| Formula | Case | Method | Remark | Core-level Si 2p binding-energy shift (relative to the same atom without the defect) [eV] | Initial-state part of the Si 2p shift (relative to the same atom without the defect) [eV] | Final-state (screening) part of the Si 2p shift (relative to the same atom without the defect) [eV] |
|---|---|---|---|---|---|---|
| SiO₂ on the (0001) and (000-1) surfaces of 4H-SiC | Si atom (bonded to 3 C at 1.90 to 1.95 Å and 1 Si at 2.51 Å; 1.9 Å from the defect's centre; 3.2 Å into the 4H-SiC from the interface at the Si face (0001) of 4H-SiC) at a C vacancy (charge -2; 1.3 Å into the 4H-SiC from the interface at the Si face (0001) of 4H-SiC) in a stack | PBEsol ΔSCF on HSE06 geometries | atoms' shifts narrowly missed their lab check; one small model of the interface; the frozen core made Si's shifts 12% too large in test molecules | -1.76 | -1.46 | -0.30 |